Calculated properties

gaseous LaO⁺, singlet, cation of: lanthanum monoxide | ωB97X-D3(BJ) | zero-point energy correction 0.056 eV | harmonic frequency 904 cm^-1
silicon, substitutional Zn complexed with an O interstitial defect (Zn_Si–O_i), charge -1, spin 1/2, about Cs symmetry, nucleus: Si with 3 Si at 2.33 to 2.36 Å and 1 Zn at 2.36 Å, 3.46 Å from the atom with the most spin | PBEsol on HSE06 geometries | N↑ − N↓ in the atom's Voronoi cell 0.112 electrons